Calculated properties

DFT-r2SCAN run on LiYSF2 [Cmcm] finished: calculated band gap = 3.91 eV